Computed values

DFT-PBEsol run on Fe, (110)-cut slab, thickness: approx. 14 Å finished: magnetic moment per atom = 2.24 μB/atom
DFT-PBE run on BaAg2As2 (I4/mmm), (100) surface, 9.0 Å film finished: vacuum work function = 3.08 eV
DFT-PBE run on BN, O_N in a sheet, 1 out of 16 finished: net spin magnetic moment per cell = 1 Bohr magnetons, highest spin magnetic moment among all atomic sites = 0.035 Bohr magnetons
rev-vdW-DF2 run on Ge2SbAlS5 (#156), nanosheet, 1 monolayer (remark: doubtful) finished: electron affinity = 4.39 eV